- Ti2CN (R-3m): DFT (PBEsol) near-Fermi-level density of states (DOS, window half-width ≈ 0.2 eV) 0.338 states/eV per atom, average vF 5.903 10⁵ m/s
- HfZr2N3 (Cmcm), -3% biaxial strain in the (001) plane, other dimensions held: DFT (PBEsol) mean nearest-neighbour distance 2.183 Å, minimum first-shell distance around N 2.164 Å, longest N bond length in the first coordination shell 2.268 Å